Calculated properties

SCAN gives lutetium molybdenum carbide (Lu2Mo2C3) [C2/m] ((001) plane strained biaxially by -0.75%) a N(E) within ~0.2 eV of E_F of 0.292 states/eV per atom.
WC predicts that strontium cobalt platinum silicide (Sr2CoPt3Si4) [P-4m2] has an average volume per atom of 17.7 Å³/atom.
DFT (PBEsol) gives Pt8Cu intermetallic [I4/mmm] (using the Rh8Cu cell parameters) a bulk modulus of 442 GPa.
DFT (PBEsol) gives FeTi2Ga2 intermetallic [P4/mbm] ((001) plane strained biaxially by -3%) a strain perpendicular to the (001) plane of 3.064 %.